anatase (O2Ti), Ni substitutional on Ti, charge -2, spin 1, about D2d symmetry, nucleus: Ni with 6 O at 2.01 to 2.09 Å, part of the defect and with the most spin / DD-PBE0 on HSE06 geometries (remark: transition-metal guests' couplings missed their lab check; much of the isotropic part may be the PAW potential's error; the orbital term is left out, and may be large) / ⁶¹Ni isotropic hyperfine coupling constant a_iso: 66.7 MHz